MeNH2 adsorbed on bare TiN(100), molecularly adsorbed at 0.86 per nm² / r²SCAN+rVV10 (remark: the program warned about an electronic state) / shortest bond from adsorbate N to surface Ti: 2.28 Å / largest change in C-N bond length on adsorption: 0.007 Å / largest change in C-H bond length on adsorption: -0.007 Å / largest change in N-H bond length on adsorption: 0.004 Å
SiH3(NMe2) adsorbed on bare C54-TiSi2(001), molecularly adsorbed at 0.64 per nm² / rev-vdW-DF2 (remark: the thin slab distorts; the surface is metastable, as it has a lower form) / shortest bond from adsorbate N to surface Ti: 2.22 Å
atomic N adsorbed on hydroxylated anatase TiO2(001), with 4.7 terminal OH per nm², adsorbate surface density 0.78 × 10¹⁸ m⁻² / r²SCAN+rVV10 (remark: the real surface's reconstruction is left out; at best metastable, as a reacted form is lower in r2SCAN+rVV10; a bond of the surface opens) / shortest bond from adsorbate N to surface Ti: 1.95 Å / shortest bond from adsorbate N to surface O: 1.28 Å